Calculated properties

- t-phase (P42/nmc) Hf$_{0.5}$Zr$_{0.5}$O$_2$ with Ga and Sc dopants on 6.25% and 6.25% of the cation sites and compensating vacancies on 3.12% of the O sublattice, unstressed, disorder represented by a single Hf$_{14}$Zr$_{14}$Ga$_2$Sc$_2$O$_{62}$ quasirandom cell: HSE06 (remark: not checked against measurements) calculated bandgap energy (counting any defect levels) 5.67 eV
- AlN in the NaCl (B1) structure containing 41.7% erbium on the metal sites, unstressed, disorder represented by a single Al$_{28}$Er$_{20}$N$_{48}$ quasirandom cell: r²SCAN+rVV10 (remark: the same calculation in HSE06 missed its lab check; 4f levels left out) calculated bandgap energy (counting any defect levels) 1.76 eV